We ran RPA+rSE@PBEsol//r²SCAN+rVV10 on MoOCl4 adsorbate on a clean TiO2(101) substrate (anatase phase) (molecularly adsorbed at 0.86 per nm²) (remark: not checked against measurements; partly dissociated, with a bond stretched by over 18%; at best metastable, as a reacted form is lower in r2SCAN+rVV10) and found that its adsorption energy (negative if bound) is -2.12 eV.
We ran GGA-PBEsol on a C dopant on an In site in InP (net charge +1 e) and found that its distance from C to P (the 4 nearest P) is 1.99 Å and its stretching force constant between C and P (the 4 nearest P) is 3.8 eV/Å².
We ran PBEsol (partly with r²SCAN force constants) + T-matrix and Boltzmann transport on the oxygen monovacancy (V_O) in rhombohedral ZnInGaO4 (R3m, No. 160) (ordered structure, O site coordinated by 1 Ga and 3 Zn, +2 charge state, electron-phonon scattering neglected, defect concentration 1×10²⁰ cm⁻³, directionally averaged) (remark: the same calculation in r2SCAN missed its lab check on dopants that give free carriers; the defect's scattering is probably a little low; the real, disordered material conducts heat much less well; a lower structure may have been missed; this charge state may not be the stable one) and found that its lattice thermal conductivity at 300 K (free paths limited by boundaries to 20 nm) is 4.48 W/(m K), its lattice thermal conductivity at 300 K (free paths limited by boundaries to 100 nm) is 7.18 W/(m K) and its lattice thermal conductivity at 300 K (free paths limited by boundaries to 1000 nm) is 11.7 W/(m K).
When gaseous Se(vinyl)Cl⁻ (doublet, anion of: chloro(vinyl)selenium) is calculated with ωB97X-D3(BJ), the Hirshfeld charge on the Se atom is -0.17 e, the Hirshfeld charge on the vinyl ligand is -0.24 e, the Hirshfeld charge on the Cl atom is -0.58 e, the Hirshfeld spin population on the Se atom is 0.66, the Hirshfeld spin population on the vinyl ligand is 0.05 and the Hirshfeld spin population on the Cl atom is 0.29.
We ran r²SCAN+rVV10 on a polar o-phase (Pca21) HfO2 (001) film with 6 layers of metal ions and vacuum on both sides (polar axis c, 1×2 cell, with 2 × (OH⁻ added on the positive face and H⁺ added on the negative face), doped with 1 La for Hf and 1 interstitial H per 52 Å² cell, dopants in the middle layers) (remark: not checked against measurements) and found that its solution energy (taking up hexagonal La2O3 and H2O and giving off monoclinic HfO2) is -0.024 eV per La.
When O_i defect in amorphous In-Ga-Zn oxide, cation ratio In:Ga:Zn = 2:1:1 (at a site where it rests at charge 0 as a peroxide ion, with O bonded to In at 2.19 Å, In at 2.19 Å, and O bonded to Zn at 1.94 Å, Zn at 2.04 Å) is calculated with HSE (remark: a learned potential made the glass; not checked against measurements, and a related check on crystals missed; a single hole may be bound too weakly; one site in one model), the effective correlation energy U is -1.07 eV.
We ran ωB97M-V/SMD//B3LYP-D4 on aqueous Si–N cleavage of the Si(OH)3-NH2 cluster model of SiN_x with water as the reactant and H2SO4 as the promoter (3 additional explicit water molecules, 1 M preassociated etchant, associative pathway) (remark: this method missed its lab check; ωB97M-V's Si-N barriers are far below those from measured etch rates) and found that its Gibbs energy barrier at 25 °C (largest rise from the reactants or any minimum reached first, even off the path) is 31.1 kJ/mol and its log10 of the Eyring rate per bond in s⁻¹ (25 °C, 1 mol/L of preassociated etchant) is 7.3.
We ran r²SCAN on a Pt dopant on an Al site in α-Al2O3 (R-3c, No. 167) (net charge -3 e) (remark: such values missed their lab check) and found that its initial-state O 1s binding-energy shift from the perfect crystal (one atom 2.0 Å from the defect's centre, the lower in value of 2 sorts there) is -1.47 eV, its initial-state O 1s binding-energy shift from the perfect crystal (one atom 2.0 Å from the defect's centre, the higher in value of 2 sorts there) is -1.36 eV, its initial-state O 1s binding-energy shift from the perfect crystal (one atom 2.4 Å from the defect's centre) is -2.16 eV, its initial-state O 1s binding-energy shift from the perfect crystal (one atom 2.7 Å from the defect's centre, the lower in value of 2 sorts there) is -2.17 eV, its initial-state O 1s binding-energy shift from the perfect crystal (one atom 2.7 Å from the defect's centre, the higher in value of 2 sorts there) is -1.43 eV and its initial-state O 1s binding-energy shift from the perfect crystal (one atom 2.8 Å from the defect's centre) is -1.26 eV.